Task: estimate the DD-PBE0 on HSE06 geometries result for tungsten replacing hafnium complexed with the oxygen vacancy in monoclinic hafnia [P21/c] (charge 0, spin 1, on the O site with 4 Hf at a mean 2.20 Å, about C1 symmetry, nucleus: W with 6 O at 2.06 to 2.19 Å, part of the defect and with the most spin) (remark: transition-metal guests' couplings missed their lab check; the orbital term is left out, and may be large; the isotropic part lacks core polarization).
Answer: axial part b of the tungsten-183 hyperfine interaction (A∥ = a_iso + 2b) 8.49 MHz

Q: What does DD-PBE0 on HSE06 geometries give for Al on Zr's site next to W on Hf's site in HfZrO4 [Pc] (polar orthorhombic phase, Hf and Zr in alternate (001) planes, charge 0, spin 1/2, about C1 symmetry, nucleus: W with 7 O at 1.91 to 2.25 Å, part of the defect and with the most spin) (remark: transition-metal guests' couplings missed their lab check; the orbital term is left out, and may be large; the isotropic part lacks core polarization)?
A: The axial part b of the tungsten-183 hyperfine interaction (A∥ = a_iso + 2b) is -34.7 MHz.

Q: What does r²SCAN on HSE06 geometries give for W on Al's site in wurtzite AlN [P63mc] (charge 0, spin 3/2, about Cs symmetry, nucleus: W with 4 N at 2.00 to 2.18 Å, part of the defect and with the most spin) (remark: transition-metal guests' couplings missed their lab check; the ground state is unsure; the orbital term is left out, and may be large; the isotropic part lacks core polarization; in a test radical the isotropic part was over 25% off the all-electron value)?
A: The axial part b of the tungsten-183 hyperfine interaction (A∥ = a_iso + 2b) is 16.2 MHz.